Co, (0001) thin film, ~8 Å thick, outermost Co replaced by Cu by PBE => D(E) averaged from about 0.2 eV below to about 0.2 eV above EF 0.531 states/eV per atom, degree of spin polarisation around EF -33.11 %, highest spin moment of any atom 1.613 μ_B
Nb₂TiCN₂(010) surface in No. 44, d_slab = 4.3 Å by PBE => D(E) averaged from about 0.2 eV below to about 0.2 eV above EF 0.550 states/eV per atom
In₂B(001) surface in No. 58, d_slab = 7.6 Å by PBE => D(E) averaged from about 0.2 eV below to about 0.2 eV above EF 0.284 states/eV per atom
ZrTiSi2 in Pmc21, (010) surface, 5.2 Å film by PBEsol => D(E) averaged from about 0.2 eV below to about 0.2 eV above EF 1.245 states/eV per atom
SnGe(0001) surface in No. 166, slab thickness 21.2 Å, H-passivated by rVV10 (remark: doubtful) => D(E) averaged from about 0.2 eV below to about 0.2 eV above EF 0.031 states/eV per atom
PdTh(001) surface in No. 62, d_slab = 14.5 Å by rVV10 => D(E) averaged from about 0.2 eV below to about 0.2 eV above EF 1.005 states/eV per atom
VGeO4 in Cmmm, (010) surface, 12.9 Å film by PBE => D(E) averaged from about 0.2 eV below to about 0.2 eV above EF 0.342 states/eV per atom, degree of spin polarisation around EF 96.14 %, highest spin moment of any atom 1.105 μ_B
C40 TaSi₂ by PBEsol => D(E) averaged from about 0.2 eV below to about 0.2 eV above EF 0.341 states/eV per atom
B2 YIr in Pm-3m, (110) surface, 4.8 Å film by r²SCAN (remark: doubtful) => D(E) averaged from about 0.2 eV below to about 0.2 eV above EF 0.369 states/eV per atom
TiMoPt2Ni2 in Cm by r²SCAN => D(E) averaged from about 0.2 eV below to about 0.2 eV above EF 0.628 states/eV per atom
MnCo2 in P-3m1, (0001) surface, 17.6 Å film by PBEsol (remark: doubtful) => D(E) averaged from about 0.2 eV below to about 0.2 eV above EF 1.566 states/eV per atom
ZnMg₂, (001) thin film, ~14 Å thick, outermost Mg replaced by Ag by PBEsol (remark: doubtful) => D(E) averaged from about 0.2 eV below to about 0.2 eV above EF 0.400 states/eV per atom
PtIrGeSi(110) surface in No. 26, d_slab = 9.3 Å by PBEsol => D(E) averaged from about 0.2 eV below to about 0.2 eV above EF 0.454 states/eV per atom
CuAu, (110) thin film, ~10 Å thick, outermost Au replaced by Zn by PBE (remark: doubtful) => D(E) averaged from about 0.2 eV below to about 0.2 eV above EF 0.389 states/eV per atom
gamma′-Co₃Ta(111) surface, d_slab = 8.3 Å by r²SCAN => D(E) averaged from about 0.2 eV below to about 0.2 eV above EF 1.261 states/eV per atom
Sc3Al in P63/mmc, (0001) surface, 9.9 Å film by r²SCAN+rVV10 => D(E) averaged from about 0.2 eV below to about 0.2 eV above EF 1.443 states/eV per atom